## Ca4MnO6 (calcium manganese oxide) (R-3c)
r2SCAN results
magnetic moment per atom: 0.0 μB per atom

## ScVB4 (P6/mmm), (10-12) surface, slab: large
BEEF-vdW, on RPBE's structures results
adsorption energy ΔE_O calculated with the BEEF-vdW functional: -2.52 eV

## ScZr2Sn intermetallic (Cmcm), (010) face
r2SCAN results
vacuum work function: 3.8 eV

## Ta2Cr2C3 (tantalum chromium carbide) (R-3m), (0001) face, slab: large
BEEF-vdW, on RPBE's structures results
adsorption energy ΔE_O calculated with the BEEF-vdW functional: -1.38 eV

## ScMnPt6 intermetallic (P4/mmm)
r2SCAN results
remark: the magnetic order is undecided
magnetic moment per atom: 0.6 μB per atom

## Lu5NiPb3 intermetallic (P6_3/mcm)
r2SCAN+rVV10 results
computed electronic band gap: 0.0 eV

## CaZnSe2 (calcium zinc selenide) (P-4m2)
r2SCAN+rVV10 results
computed electronic band gap: 2.0 eV

## MoGeAs (C2/m), (20-1) surface
PET-MAD, on structures that it relaxed and DFT didn't results
remark: on (20−1), next to Mo
H2 dissociation barrier starting from the gas-phase molecule, with energies and relaxed structures from a machine-learned interatomic potential: 0.093 eV
energy barrier for H2(ads) dissociation from a machine learning force field (MLFF), with structures optimised by the same model: 0.31 eV
MLIP transition-state energy for H2 dissociation on MLIP-relaxed structures: 0.09 eV
MLIP energy of adjacent coadsorbed H2 fragments (MLIP-relaxed structures): 0.03 eV

## SiTeS (I212121)
r2SCAN+rVV10 results
cell volume per atom: 28 Å³ per atom

## LaNb7O12 (lanthanum niobium oxide) (P2_1/c)
r2SCAN results
magnetic moment per atom: 0.0 μB per atom

## Ti3GeO8 (Cmmm)
r2SCAN results
formation energy from the elements: -2.9 eV per atom

## Ba2YAg5S6 (barium yttrium silver sulfide) (C2/m)
r2SCAN+rVV10 results
cell volume per atom: 23 Å³ per atom